Calculated properties

Q: What does the learned potential PET-MAD, at its own relaxed structure and not DFT's give for rhombohedral Ti3OH (R3m)?
A: The volume V after geometry optimisation with a machine-learned force field is 11.23 Å^3/atom, the MLIP formation energy (MLIP-relaxed structures) is -1.283 eV atom⁻¹ and the energy relative to competing phases from a machine-learning potential at its own optimized geometries is 98 meV atom⁻¹.

Task: estimate the r2SCAN result for BaGe2 (P4332).
Answer: formation energy -0.58 eV atom⁻¹

Q: What does Boltzmann equation in PET-MAD, on a structure that the potential relaxed and DFT didn't give for hexagonal LiSrAs (P-6m2) (temperature: 300, grain: 50)?
A: The fractional contribution of the wave-like channel to κ_ph at T = 300 K from the BTE using a machine-learning potential (MLP) is 1 %, the fractional four-phonon scattering rate Γ_4/Γ_tot of heat-carrying phonons at 300 K from the Boltzmann transport equation (BTE) using an ML interatomic potential is 28 %, the phonon mean-free-path at a normalised accumulated thermal conductivity of 0.5 at 300 K (Peierls–Boltzmann equation, ML interatomic potential) is 14.6 nm and the orientationally averaged lattice thermal conductivity κ_lat with grain-boundary scattering (d = 50 nm, T = 300 K, ML potential, BTE) is 2.84 W m⁻¹ K⁻¹.

Task: estimate the r2SCAN, of the electrons alone, at long wavelengths result for wurtzite MgS.
Answer: optical index n 1.938 and optical birefringence 0.023
In the lab, MgS (B1, Fm-3m) shows a refractive index of 2.271 (at 589 nm).

Task: estimate the anisotropic Eliashberg theory in PBEsol result for PdBi2 (Pa-3).
Answer: anisotropic Eliashberg T_c 0.3 K
Experiment gives PdBi2 (monoclinic, α) a superconducting temperature of 1.7 K.

Q: What does a learned potential, Reuss's bound at 300 K, on a structure that the potential relaxed and DFT didn't give for rhombohedral Zr3B4C (R-3m)?
A: The Reuss bulk modulus at 300 K from a machine-learning interatomic potential is 237 GPa.

Task: estimate the r2SCAN+rVV10 result for orthorhombic BaNiO2 (Cmcm).
Answer: lowest optical phonon frequency ω_opt(Γ) 49 1/cm, highest optical phonon frequency for q → 0 including the nonanalytic term 613 1/cm and average frequency of the IR-active modes 58 1/cm

Q: What does r2SCAN+rVV10 give for Tl4AuI3 (Im-3m)?
A: The calculated density is 8.57 g/cm^3 and the cohesion energy is 2.61 eV atom⁻¹.

Task: estimate the r2SCAN+rVV10 result for tetragonal BaPbS2 (P4/mmm).
Answer: calculated density 5.76 g/cm^3, decomposition energy ΔE_d (compound minus competing phases) 24 meV atom⁻¹ and cohesion energy 4.41 eV atom⁻¹

Task: estimate the r2SCAN result for cubic Na2Au6In5 (Pm-3).
Answer: net magnetization 0.00 μB/atom

Task: estimate the r2SCAN result for monoclinic K2CaZrO4 (C2/m) (window: 50 140).
Answer: wavenumber of the most intense infrared band in the 50–140 cm⁻¹ region 105 1/cm, I_IR of the most intense line in the range 50–140 cm⁻¹ 169 km/mol per formula unit, volume-normalised total infrared band strength in the range 50–140 cm⁻¹ 1.54 km/mol per Å³, strength of the most intense infrared absorption line from 50 to 140 cm⁻¹, normalised to the whole-spectrum total 3 % and maximum phonon frequency ω_max at the Gamma point (no NAC) 579 1/cm

Task: estimate the PBEsol with the coupling to phonons result for rhombohedral CaZnB2 (R3m).
Answer: Sommerfeld coefficient 5.34 mJ/(mol K²)

Q: What does r2SCAN give for TiZnSi (P4/nmm)?
A: The average volume per atom is 14.5 Å^3/atom.

Task: estimate the r2SCAN, for the best-conducting or the mean polarisation result for tetragonal Sr2In (I4/mmm).
Answer: energy of the lowest-lying plasmon mode for the most conducting or the mean polarization 9.32 eV

Q: What does r2SCAN, of the electrons alone, at long wavelengths give for cubic CsGaO2 (Fd-3m)?
A: The optical index n is 1.795 and the optical birefringence is 0.000.

Task: estimate the r2SCAN+rVV10 result for tetragonal RbTlCl2 (P4/mmm).
Answer: calculated density 5.29 g/cm^3, decomposition energy ΔE_d (compound minus competing phases) 4 meV atom⁻¹ and cohesion energy 3.20 eV atom⁻¹

Q: What does r2SCAN give for GeOsS (P2/m)?
A: The formation energy is -0.07 eV atom⁻¹.

Task: estimate the r2SCAN result for Ba2IrH4 (I4/mmm).
Answer: calculated density 6.22 g/cm^3, decomposition energy ΔE_d (compound minus competing phases) -21 meV atom⁻¹, cohesion energy 3.59 eV atom⁻¹ and DOS at E_F 0.27 per eV per atom

Task: estimate the r2SCAN result for rhombohedral Pb2GaNbO6 (R3m).
Answer: average volume per atom 12.8 Å^3/atom

Q: What does PBEsol give for CaMg2Au4 (I4/mmm)?
A: The room-temperature resistivity is 10.0 μΩ-cm.

Task: estimate the r2SCAN result for rhombohedral ordered Hf0.5Ti0.5N (R-3m).
Answer: formation energy -1.90 eV atom⁻¹

Q: What does r2SCAN give for orthorhombic K2TeSe2 (Cmc21)?
A: The calculated energy gap is 0.92 eV.

Q: What does HSE06 give for Li2BaGeO4 (I-42m)?
A: The calculated lowest direct bandgap is 5.73 eV and the calculated density is 4.61 g/cm^3.

Task: estimate the r2SCAN result for Li5AgSi2 (P-4m2).
Answer: ω_log (r2SCAN) 21.9 meV, defect-free London length λ_L with the r2SCAN functional 42 nm, coherence length ξ of the defect-free superconductor calculated with the r2SCAN functional 1486 nm and λ⟨ω²⟩ (r2SCAN) 352 meV²

Q: What does r2SCAN give for antifluorite Rh2As?
A: The average volume per atom is 15.4 Å^3/atom.

Task: estimate the r2SCAN+U result for orthorhombic CrSbO4 (Cmmm).
Answer: electron DOS mass 0.58 mₑ, smallest splitting between the lowest and next conduction bands near the conduction band minimum 1.54 eV, minimum directional electron effective mass 0.56 mₑ, effective electron mass m_n* in the direction of largest mass 0.63 mₑ, CB to CB+1 separation ΔE at the CBM k-point 1.93 eV and m*_DOS,h 4.83 mₑ

Q: What does PBEsol give for hexagonal ScCuCd (P-62m)?
A: The formation energy is -0.26 eV atom⁻¹.

Q: What does r2SCAN+rVV10 give for Ti2MoCd (P4/mmm)?
A: The average volume per atom is 17.0 Å^3/atom.

Task: estimate the r2SCAN+D4 result for monoclinic SbAsO4 (P21/m).
Answer: lowest optical phonon frequency ω_opt(Γ) 40 1/cm, highest optical phonon frequency for q → 0 including the nonanalytic term 946 1/cm and minimum principal static dielectric constant ε_s,min 6.04

Q: What does r2SCAN, of the electrons alone, at long wavelengths give for TlLuW2O8 (P-3m1)?
A: The optical birefringence is 0.060 and the optical index n is 1.782.

Task: estimate the HSE06 result for rhombohedral Li3BiTe3 (R-3).
Answer: calculated energy gap 2.45 eV

Q: What does PBEsol give for cubic Ba3TiAu4 (I-43m)?
A: The average volume per atom is 27.3 Å^3/atom.